Simulation summary

| Formula | Case | Theory | Remark | Result |
|---|---|---|---|---|
| the gas-phase dissociative electron attachment e⁻ + MoO2(NH2)(iPr-amd) → MoO2(NH2)⁻ + iPr-amd | iPr-amd: N,N'-diisopropylacetamidinato | ωB97M-V//ωB97X-D3(BJ) | not checked against measurements | reaction threshold energy from thermochemistry at 0 K 2.02 eV |
| Hf-doped wurtzite AlN with Hf on 6.25% of cation sites and charge-compensating vacancies on 2.08% of cation sites | ε = +1% (biaxial), (0001) film, Al44Hf3N48 SQS supercell, collective wurtzite-to-wurtzite inversion via the layered-hexagonal geometry | r2SCAN+rVV10 | - | mean anion displacement between the two polarization states, relative to the cations 1.112 angstrom; path-averaged dynamical charge of the anion -2.99 e |